rev-vdW-DF2 gives the bond scission step Si(CH3)3(OC(CH3)(CHC(CH3)(O)))(ad) → Si(CH3)2(OC(CH3)(CHC(CH3)(O)))(ad) + CH3(ad) at the (0001) face of Ru a Si-C distance in the transition state (breaking bond) of 2.02 Å, a magnitude of the transition state's imaginary frequency (rigid slab) of 194 cm-1, a net Bader charge on the adsorbate in the transition state of -0.72 e and a zero-point correction to the forward barrier of -0.05 eV.

rev-vdW-DF2 gives cyclo[CH(SiCl3)CHCHCHCH]* decomposition to adsorbed cyclopentadienyl and SiCl3* over Si-terminated tetragonal MoSi2(112) (remark: the saddle is mainly another motion than the bond's breaking) a Si-C distance in the transition state (breaking bond) of 2.11 Å, a magnitude of the transition state's imaginary frequency (rigid slab) of 30 cm-1, a net Bader charge on the adsorbate in the transition state of -0.55 e and a zero-point correction to the forward barrier of -0.05 eV.

rev-vdW-DF2 predicts that the reaction cyclo[CH(SiCl3)CHCHCHCH]* → (Cp)* + SiCl3* on Ni-terminated δ-Ni2Si(100) (axes b < a < c) has a Si-C distance in the transition state (breaking bond) of 2.48 Å, a magnitude of the transition state's imaginary frequency (rigid slab) of 157 cm-1, a net Bader charge on the adsorbate in the transition state of -0.60 e and a zero-point correction to the forward barrier of -0.13 eV.